Simulation summary

the calcium silver telluride CaAg2Te2 (space group No. 164) was studied in DFT-r2SCAN, where its magnetization M equals 0.0 Bohr magnetons per atom.

Within r2SCAN+U, CaGa2O4 (calcium gallate) (space group No. 227) is found to have an E_form of -2.5 eV per atom.

Within DFT-r2SCAN, RbSb2Se4 (space group P-1) is found to have a ρ of 4.83 g/cm^3, a decomposition energy (negative if stable) of -8 meV atom⁻¹ and an atomization energy per atom of 2.87 eV per atom.

Within DFT-r2SCAN, Rh3Bi2S2 (space group C2/m) is found to have a rigidity modulus of 28 GPa and an E of 75 GPa.